{"formula": "CsZnH3", "sg": "P21/c", "xc": "r²SCAN", "phonon contribution to the Helmholtz free energy (T = 50 K) [meV per atom]": 108, "phonon contribution to the Helmholtz free energy (T = 100 K) [meV per atom]": 104, "phonon contribution to the Helmholtz free energy (T = 200 K) [meV per atom]": 87, "phonon contribution to the Helmholtz free energy (T = 298 K) [meV per atom]": 65, "phonon contribution to the Helmholtz free energy (T = 600 K) [meV per atom]": -33, "phonon contribution to the Helmholtz free energy (T = 1000 K) [meV per atom]": -211}
{"formula": "MgCrVS4", "sg": "Imma", "xc": "r²SCAN", "phonon contribution to the Helmholtz free energy (T = 50 K) [meV per atom]": 45, "phonon contribution to the Helmholtz free energy (T = 100 K) [meV per atom]": 43, "phonon contribution to the Helmholtz free energy (T = 200 K) [meV per atom]": 31, "phonon contribution to the Helmholtz free energy (T = 298 K) [meV per atom]": 10, "phonon contribution to the Helmholtz free energy (T = 600 K) [meV per atom]": -96, "phonon contribution to the Helmholtz free energy (T = 1000 K) [meV per atom]": -295}